Simulation summary

1. α-Pt$_2$Si, neutral Si on the Pt site (Si$_\text{Pt}$), 24-atom supercell: revTPSS density of states within about 0.4 eV of the Fermi energy 0.361 states/eV per atom
2. Au1 Si3 Sr1 [#107], neutral Sr vacancy defect (Vac$_\text{Sr}$), 25-atom supercell: GGA-PBEsol density of states within about 0.4 eV of the Fermi energy 0.331 states/eV per atom
3. hcp Re [#194], neutral single vacancy (Vac$_\text{Re}$), 36-atom supercell: GGA-PBE density of states within about 0.4 eV of the Fermi energy 0.920 states/eV per atom
4. N5 Ti3 Zr2 [#139], C dopant on a N site (C$_\text{N}$) (next to 1 Ti and 5 Zr), 20% C-doped: GGA-PBEsol density of states within about 0.4 eV of the Fermi energy 0.378 states/eV per atom
5. Cu1 O1 [#131], N dopant on an O site (N$_\text{O}$), 25% N-doped: DFT-LDA density of states within about 0.4 eV of the Fermi energy 0.447 states/eV per atom
6. C1 N1 Ta1 Ti1 [#160], neutral Ti vacancy defect (Vac$_\text{Ti}$), 28-atom supercell: rev-vdW-DF2 density of states within about 0.4 eV of the Fermi energy 0.263 states/eV per atom
7. Pt3 S3 Se2 Te1 [#8], Fe dopant on a Pt site (Fe$_\text{Pt}$) (next to 3 S, 1 Se and 2 Te), 1 in every 9 substituted: GGA-PBE density of states within about 0.4 eV of the Fermi energy 0.325 states/eV per atom, M$_{tot}$ per cell 0.000 Bohr magnetons, maximum spin magnetic moment on a single atom 0.000 Bohr magnetons
8. YB2C2 [P4/mbm], Sc substituting for Y, 1 in 8: GGA-PBEsol density of states within about 0.4 eV of the Fermi energy 0.170 states/eV per atom